Computed values

Crystal, Case, Method, Remark, "ΔEB(O 1s, initial state) with respect to the pristine-film O average [eV]", Initial-state O 1s core-level binding energy shift relative to the same atom in the defect-free structure [eV]
amorphous InGaZnO4 (a-InGaZnO4), "O atom (bonded to 1 Ga and 3 Zn; 3.69 Å from the defect) at interstitial H (charge +1; as a hydroxyl; nearest metals Zn at 2.2 Å, Ga at 2.4 Å, In at 2.7 Å, Ga at 2.8 Å and In at 2.9 Å)", r2SCAN, "not checked against measurements; a learned potential made the glass; without the cell's charged background, about 0.2 eV higher per unit of positive charge; with the core hole its sign may differ", 0.78, 0.18